DFT results

| compound | symmetry | system | method | remark | result |
|---|---|---|---|---|---|
| hexagonal Zn6Nb2Ti | P6/mmm, hexagonal | - | WC | - | density of states within about 0.2 eV of the Fermi energy 0.583 states/eV per atom |
| tetragonal Cu3Pt(100) | I4/mmm, tetragonal | 3.7 Å slab | WC | - | density of states within about 0.2 eV of the Fermi energy 0.454 states/eV per atom |
| tetragonal Sn2InCu | P4/mmm, tetragonal | - | vdW-DF3-opt1 | - | density of states within about 0.2 eV of the Fermi energy 0.422 states/eV per atom |
| tetragonal Ga2Co3(110) | P4/mmm, tetragonal | 4.0 Å slab | r²SCAN | - | density of states within about 0.2 eV of the Fermi energy 0.380 states/eV per atom; spin polarisation near the Fermi level -16.99 %; maximum local spin moment 2.058 μB |
| hexagonal ZnCo3(11-20) | P-6m2, hexagonal | 7.5 Å slab | HSE | doubtful: the cells may be in different spin or electronic states, so their differences needn't come from the stated change | density of states within about 0.2 eV of the Fermi energy 0.180 states/eV per atom; spin polarisation near the Fermi level 44.75 %; maximum local spin moment 2.162 μB |
| tetragonal SnMg7(100) | I4/mmm, tetragonal | 6.7 Å slab | r²SCAN | - | density of states within about 0.2 eV of the Fermi energy 0.472 states/eV per atom |
| tetragonal PdYBC | P4/nmm, tetragonal | - | BEEF-vdW | - | density of states within about 0.2 eV of the Fermi energy 0.209 states/eV per atom |
| tetragonal FeLuNO | P4/mmm, tetragonal | - | vdW-DF | - | density of states within about 0.2 eV of the Fermi energy 0.698 states/eV per atom; mean carrier speed at the Fermi energy 2.361 10⁵ m/s; spin polarisation near the Fermi level -73.17 %; maximum local spin moment 3.356 μB |
| PtZn3 | Pmmn | - | GGA-PBEsol | - | density of states within about 0.2 eV of the Fermi energy 0.278 states/eV per atom; isotropic shear modulus μ (Hill approximation) 47.85 GPa; aggregate Young's modulus Y (VRH) 129.2 GPa; Hill-averaged Poisson ratio 0.351; speed of sound (longitudinal, polycrystalline) 4.208 km/s; polycrystalline transverse sound velocity 2.018 km/s |
| hexagonal Hf3O(11-20) | P6322, hexagonal | 13.8 Å slab | HSE | - | density of states within about 0.2 eV of the Fermi energy 0.462 states/eV per atom |
| PtKF6 | - | thin film exposing the (11-20) face, thickness of about 7 Å, with substitution of the outermost F by N | GGA-PBEsol | - | density of states within about 0.2 eV of the Fermi energy 0.508 states/eV per atom |
| hexagonal SnIrU | P-62m, hexagonal | - | DFT-LDA | - | density of states within about 0.2 eV of the Fermi energy 1.951 states/eV per atom; spin polarisation near the Fermi level 87.54 %; maximum local spin moment 1.831 μB |
| ZrSi2-type HfGe2(110) | - | 14.7 Å slab | rVV10 | - | density of states within about 0.2 eV of the Fermi energy 0.334 states/eV per atom |
| MAX-phase GaV2C(11-20) | - | 7.3 Å slab | r2SCAN+SOC | - | density of states within about 0.2 eV of the Fermi energy 0.588 states/eV per atom |
| monoclinic Sc6GeSe2S3(010) | C2/m, monoclinic | 11.2 Å slab | GGA-PBEsol | - | density of states within about 0.2 eV of the Fermi energy 0.529 states/eV per atom |
| monoclinic AlMo6Ti2(110) | C2/m, monoclinic | 8.3 Å slab | v2-sregTM | - | density of states within about 0.2 eV of the Fermi energy 1.009 states/eV per atom |
| orthorhombic BiZrHf(100) | Pnma, orthorhombic | 11.2 Å slab | TASK | - | density of states within about 0.2 eV of the Fermi energy 0.745 states/eV per atom |
| tetragonal YLa4Mg3(110) | P4/mmm, tetragonal | 5.4 Å slab | vdW-DF-cx | doubtful | density of states within about 0.2 eV of the Fermi energy 1.353 states/eV per atom |
| trigonal AlIn3N3P | P3m1, trigonal | - | r²SCAN | - | density of states within about 0.2 eV of the Fermi energy 0.086 states/eV per atom |
| BaRhCu2 | R3m | (11-20) surface, 8.6 Å film | r2SCAN+SOC | - | density of states within about 0.2 eV of the Fermi energy 0.503 states/eV per atom |
| tetragonal Al5Pd4Co(110) | P4/mmm, tetragonal | 8.5 Å slab | r²SCAN | - | density of states within about 0.2 eV of the Fermi energy 0.364 states/eV per atom; spin polarisation near the Fermi level 3.37 %; maximum local spin moment 1.351 μB |
| NbTaTi3 | - | thin film exposing the (110) face, ≈10-Å-thick layer with the outermost Nb substituted by Sc, indices in the ordered crystal's lattice basis | HSE | - | density of states within about 0.2 eV of the Fermi energy 1.034 states/eV per atom |
| cubic Fe2CrV | F-43m, cubic | - | r²SCAN | doubtful | density of states within about 0.2 eV of the Fermi energy 0.952 states/eV per atom; mean carrier speed at the Fermi energy 2.075 10⁵ m/s; spin polarisation near the Fermi level 69.63 %; maximum local spin moment 2.522 μB |
| orthorhombic AlCoNb(010) | Pnma, orthorhombic | 7.7 Å slab | HSE | - | density of states within about 0.2 eV of the Fermi energy 0.450 states/eV per atom |
| RhSb | - | thin film exposing the (001) face, thickness of about 10 Å, with substitution of the outermost Sb by Ge | r²SCAN | doubtful | density of states within about 0.2 eV of the Fermi energy 0.502 states/eV per atom |
| tetragonal Au4Pd3Y | I4/mmm, tetragonal | - | HSE | - | density of states within about 0.2 eV of the Fermi energy 0.380 states/eV per atom |
| hexagonal AlAuTi | P-6m2, hexagonal | - | rev-vdW-DF2 | - | density of states within about 0.2 eV of the Fermi energy 0.811 states/eV per atom; mean carrier speed at the Fermi energy 3.002 10⁵ m/s |
| tetragonal RhTa(001) | P4/nmm, tetragonal | 6.0 Å slab | r²SCAN | doubtful | density of states within about 0.2 eV of the Fermi energy 1.052 states/eV per atom |
| orthorhombic AlZn5Y6(010) | Cmmm, orthorhombic | 22.5 Å slab | optPBE-vdW | - | density of states within about 0.2 eV of the Fermi energy 0.954 states/eV per atom |
| rhombohedral Sn2Ni3Zr2(11-20) | R3m, rhombohedral | 10.9 Å slab | GGA-PBEsol | - | density of states within about 0.2 eV of the Fermi energy 0.760 states/eV per atom |
| monoclinic CuIrBa(100) | C2/m, monoclinic | 15.9 Å slab | rVV10 | - | density of states within about 0.2 eV of the Fermi energy 0.465 states/eV per atom |
| monoclinic HgIn4Te3(110) | P2/c, monoclinic | 11.1 Å slab | r²SCAN | - | density of states within about 0.2 eV of the Fermi energy 0.260 states/eV per atom |